Compound & Space group & Case & observed & Method & Result \\
\hline
CeLaRu$_{4}$ & F$\bar{4}$3m & - & - & PBEsol & D(E) averaged from about 0.4 eV below to about 0.4 eV above E$_{F}$ 1.446 states/eV per atom \\
Ti2CuAl3 & Cm & - & - & PBE & D(E) averaged from about 0.4 eV below to about 0.4 eV above E$_{F}$ 0.721 states/eV per atom \\
titanium(III) nitride (TiN) & - & - & shear modulus 210 GPa (polycrystal, 298 K), Young's modulus 440 GPa, C11 625 GPa (cubic), C12 171 GPa (cubic), C44 163 GPa (cubic) & r2SCAN+rVV10 & D(E) averaged from about 0.4 eV below to about 0.4 eV above E$_{F}$ 0.397 states/eV per atom; shear modulus (VRH average) 193.5 GPa; Hill-averaged Young's modulus 478.4 GPa; elastic stiffness c11 604.8 GPa; elastic stiffness c12 150.4 GPa; elastic stiffness c44 173.9 GPa \\
Sr$_{2}$TiNbO$_{6}$ & P4/mmm & neutral $\mathrm{V_{O}}$ center (next to 2 Ti), cell size N$_{atoms}$ = 30 & - & PBE & D(E) averaged from about 0.4 eV below to about 0.4 eV above E$_{F}$ 0.305 states/eV per atom \\